Computed values

1. TaZr₂Sb in P4/mmm: PET-OMat-S (machine-learned potential) formation energy from the elements -0.32 eV per atom